Crystal, Space group, System, Method, Remark, Result
La2Sc3P4As, Imm2, +0.8% biaxial strain in the (010) plane, r2SCAN, -, lowest optical phonon frequency at Γ (imaginary shown as negative) 62.75 cm^-1
orthorhombic AlNaCs2Br3F3, Fmm2, -, MS0, doubtful: the cell and its end members may not have kept one structure, ΔH_mix relative to Cs2NaAlF6 (Fm-3m) and Cs2NaAlBr6 (Fm-3m) 33.46 meV atom⁻¹
orthorhombic PdFrH, Cmcm, -, HSE06, -, polycrystalline transverse sound velocity 0.897 km/s; Debye temperature from elastic constants 98.39 K
trigonal Zn2MgN2, P-3m1, -, PBEsol+D3, -, V/N 10.5 Å³/atom